With HSE, we obtain for the (010) surface plane of AgBaLaTe₃ in Cmcm (top layer Ba, then 2 Te, from the bulk band edges) an electron affinity of 2.0 eV.

Calculations on the (011̄8) surface plane of ordered Mg₀.₅Cd₀.₅Te in R3m (top layer MgCdTe₂, then MgCdTe₂, from the bulk band edges) with HSE yield an electron affinity of 3.8 eV.

Calculations on the (100) surface of Te2SO7 in Pmn21 (ending in O over Te, from the bulk band edges) with r²SCAN+rVV10 yield an electron affinity of 3.0 eV.

Calculations on the (101̄0) surface plane of Ba₄O₉Ta₂ in P6₃/m (top layer 2 Ba (out of Ba₂Ta₂), then 2 O, O, O, 2 Ta (out of Ba₂Ta₂) and 2 O, from the bulk band edges) with HSE yield an electron affinity of -0.8 eV.

With r²SCAN+U, we obtain for the (101̄1) surface plane of F₆NiSrZn in P3̄1c (top layer F, then SrF (out of SrF₂) and Zn, from the bulk band edges) an electron affinity of 2.0 eV.

Calculations on the (110) surface plane of AgO₇SbSe₂ in Cmcm (top layer O, then half a layer of Ag, Se and 3 O, from the bulk band edges) with HSE yield an electron affinity of 3.7 eV.

With r²SCAN, we obtain for the (101̄7) surface plane of Li₁₆N₈OTa₂ in R3̄ (top layer N (out of LiTaN₂), then Li, half a layer of Li, half a layer of Li, N, LiTaN (out of LiTaN₂) and 2 Li, from the bulk band edges) an electron affinity of 0.5 eV.

With r²SCAN, we obtain for the (010) surface plane of baddeleyite-type titanium dioxide (top layer half a layer of O, then O, from the bulk band edges) an electron affinity of 5.4 eV. In experiments on TiO2 (rutile, P42/mnm), the electron affinity is 4 eV (single crystal, vacuum-reduced n-type, derived using Au work function 4.9 eV, Au Schottky barrier height).

With r²SCAN, we obtain for the (100) surface plane of BaO₅PtSm₂ in P4/mbm (top layer Sm, then 2 O, from the bulk band edges) (remark: The ionisation energy lies outside the usual range, so it may be wrong; 4f levels left out) an electron affinity of -1.4 eV.

Calculations on the (001) surface plane of GdLa₁₅O₂₄ in C2 (top layer LaO₃, then 2 La, from the bulk band edges) with r²SCAN yield an electron affinity of 0.5 eV.

With r²SCAN+rVV10, we obtain for the (001) surface plane of Cl₅KSn₂ in I4/mcm (top layer half a layer of Sn₂Cl, then 2 Cl, from the bulk band edges) an electron affinity of 3.0 eV.

With HSE, we obtain for the (001) surface plane of CaF₅Ti in C2/c (top layer half a layer of CaF, then F, from the bulk band edges) an electron affinity of 3.3 eV.

Calculations on the (121) surface plane of perovskite dysprosium orthoferrite (top layer O, then 2 O, O and O, from the bulk band edges) with HSE (remark: 4f levels left out) yield an electron affinity of 3.5 eV.

With r²SCAN+U, we obtain for the (011̄) surface plane of F₆FeNb in P1̄ (top layer F, then 2 F, from the bulk band edges) an electron affinity of 4.5 eV.

With r²SCAN, we obtain for the (010) surface plane of HfMgO₆Y₂ in P2₁/c (top layer 2 O, then YO, from the bulk band edges) an electron affinity of 1.3 eV.

With r²SCAN+rVV10, we obtain for the (11̄0) surface plane of CuP₁₅ in P1̄ (top layer P, then P, P, 2 P, P and P, from the bulk band edges) an electron affinity of 4.3 eV.

With r²SCAN+rVV10, we obtain for the (10-12) surface of CdZnSe2 in P3m1 (ending in half a plane of Zn over Se, from the bulk band edges) an electron affinity of 4.9 eV.

Calculations on the (110) surface of In3Al5O12 in Ia-3d (ending in half a plane of Al over O, from the bulk band edges) with r²SCAN yield an electron affinity of 4.4 eV.

With HSE, we obtain for the (110) surface plane of CaTiF₆ (calcium hexafluorotitanate) in Fm3̄m (top layer 2 F, then CaTiF₂, from the bulk band edges) an electron affinity of 4.0 eV.

Calculations on the (0001) surface plane of Ir₃LaSi₇ in R3̄c (top layer La, then 3 Si, from the bulk band edges) with r²SCAN yield an electron affinity of 2.8 eV.

With r²SCAN, we obtain for the (010) surface plane of BaMgF₄ (barium magnesium fluoride) in Cmc2₁ (top layer F, then F and Ba, from the bulk band edges) an electron affinity of 0.8 eV.

Calculations on the (010) surface plane of Cl₇KMo₂O₂ in C2/c (top layer KCl₃, then 2 Cl and O₂Cl₂, from the bulk band edges) with r²SCAN+U+rVV10 yield an electron affinity of 4.5 eV.

Calculations on the (102) surface plane of ordered SnSe₀.₇₅S₀.₂₅ in Pm (top layer S, then Se, from the bulk band edges) with HSE yield an electron affinity of 4.2 eV.

Calculations on the (010) surface plane of Au₂Cs₂S₄Sn in Fddd (top layer 2 S, then Cs₂Au₂Sn, from the bulk band edges) with r²SCAN+rVV10 yield an electron affinity of 3.4 eV.